r²SCAN+rVV10 predicts that Ga2MgTe4 (I-4) has a rms displacement at 298 K (Mg, c) of 0.140 Å, a rms displacement at 298 K (Mg, perpendicular to c) of 0.128 Å, a rms displacement at 298 K (Ga, c) of 0.114 Å, a rms displacement at 298 K (Ga, perpendicular to c) of 0.123 Å, a rms displacement at 298 K (Te, c) of 0.118 Å and a rms displacement at 298 K (Te, perpendicular to c) of 0.119 Å.